First-principles data

- gas-phase dissociative electron attachment e⁻ + MoCl5(NHMe2) → MoCl5⁻ + HNMe2: B2GP-PLYP-D3(BJ)//ωB97X-D3(BJ) (remark: not checked against measurements) reaction threshold energy from thermochemistry at 0 K -2.71 eV
- gas-phase ion-pair formation e⁻ + AlMe(OtBu) → Al(OtBu)⁺ + CH3⁻ + e⁻: B2GP-PLYP-D3(BJ)//ωB97X-D3(BJ) (remark: not checked against measurements) reaction threshold energy from thermochemistry at 0 K 9.77 eV